Calculated properties

B2GP-PLYP-D3(BJ)//ωB97X-D3(BJ) run on gas-phase ion-pair formation e⁻ + allyl → C2H3⁺ + CH2⁻ + e⁻, parent molecule: allyl radical (remark: not checked against measurements) finished: thermochemical threshold at 0 K = 13.28 eV
transition-state theory on r2SCAN+rVV10 (no better than guessing on published processes) run on bare TiC(100) versus amorphous SiO2 with 4.1 OH per nm², initial uptake of HfCl4 after the inhibitor (dimethylamino)trimethylsilane (100 Pa; a layer with a one-molecule gap in each cell wherever it stays), precursor at 10 Pa (remark: this method missed its lab check on sticking probabilities; first steps on ideal surfaces, not a film's selectivity; one patch of a glass that a learned potential made; the slab has a lower form; this approach missed its lab check on selectivity; uptake on SiO2 may be too high; uptake on TiC(100) may be too high) finished: lg of the uptake rate on TiC(100) relative to that on SiO2, at 150 °C = 1.5, lg of the uptake rate on TiC(100) relative to that on SiO2, at 250 °C = 2
rev-vdW-DF2//r2SCAN+rVV10 run on F-adsorbed GaN(10-10) (θ = 18.3 F/nm², initially adsorbate-free surface), reaction HF(g) → F(surface) + 1/2 H2(g), 0.99 nm² cell (remark: not checked against measurements; a rebuilt layer, which a real surface needn't reach) finished: mean ΔE_rxn from zero up to this coverage = -0.37 eV
harmonic transition-state theory on RPBE//rev-vdW-DF2 run on decomposition of surface-bound SiF2CH3 to surface-bound SiFCH3 and fluorine adatom on Mo(110) finished: log10 of the forward rate constant in s⁻¹ at 200 °C = 6.5, log10 of the forward rate constant in s⁻¹ at 300 °C = 7.7, log10 of the forward rate constant in s⁻¹ at 400 °C = 8.5, log₁₀(k_−1/s⁻¹), reverse step, per site with θ = 1 for each reacting adsorbate, T = 300 °C = 10.2
PBEsol on HSE06 geometries run on Si2N2O [Cmc21], Zn on Si's site, charge +1, spin 3/2, about C1 symmetry, nucleus: O with 2 Si at 1.61 to 1.64 Å, 2.64 Å from the atom with the most spin (remark: not fully relaxed) finished: ¹⁷O hyperfine coupling (A_xx + A_yy + A_zz)/3 = -2.45 MHz, anisotropic part b of the ¹⁷O hyperfine interaction (A∥ = a_iso + 2b) = -1.68 MHz, ¹⁷O quadrupole coupling constant = -4.63 MHz, atomic spin population (Voronoi partitioning) = 0.030 electrons
RPBE on rescaled PBEsol geometries run on Co [Fm-3m, #225], unsupported (100) film with a thickness of 1.21 nm, made, 7 atomic layers finished: maximum atomic magnetic moment = 1.88 Bohr magnetons, lowest site magnetic moment (largest moment taken as positive) = 1.68 Bohr magnetons, sum of local magnetic moments per 7-atom cell = 12.26 Bohr magnetons
transition-state theory on r2SCAN+rVV10 run on a-SiO2 (4.1 OH/nm²), reaction [C4H9O3P]H* + HfCp2Me2 → [C4H9O3P]Hf(C5H5)2Me* + CH4 (HfCp2Me2 = bis(cyclopentadienyl)dimethylhafnium) at a full inhibitor layer of butylphosphonic acid (bound by BuPO3H2 + OH* → PC4H10O3* + H2O; 3.4 per nm²), less one molecule per cell,, 1.45 nm² cell, gas at 10 Pa (remark: not checked against measurements; one patch of a glass that a learned potential made; the slab has a lower form; with estimated vibrations) finished: k_B T² d ln k/dT for the reaction from the adsorbed state at 250 °C = 0.64 eV, log₁₀ of the Arrhenius prefactor for the surface reaction starting from the adsorbed state, in s⁻¹, at 250 °C = 11.7, log10 k_fwd (k_fwd in s⁻¹, adsorbed reactant) at 250 °C = 5.5, log k_b (base 10, backward reaction, s⁻¹) at 250 °C = -16.2, Arrhenius activation energy for product desorption into the gas phase at 250 °C = 0.17 eV, log10 of the pre-exponential factor for product desorption in s⁻¹ at 250 °C = 12.6
LAK on r2SCAN geometries run on amorphous mixed oxide of indium, gallium and zinc in the atomic proportions 5:1:6, O atom (bonded to 2 In and 2 Zn; to 2 In and 1 Zn without the defect; 3.62 Å from the defect) at an O vacancy holding one H (charge -1; as H on metal; the missing O was bonded to 1 In, 1 Ga and 2 Zn; nearest metals Zn at 2.0 Å, In at 2.1 Å, Zn at 2.3 Å, Ga at 2.4 Å and Zn at 2.9 Å) (remark: such values missed their lab check; a learned potential made the glass; it may ionize in a larger cell; metals trap two of the electrons, and in HSE06 such forms are almost never as stable as charge +1) finished: NQCC C_Q for ¹⁷O = -2.98 MHz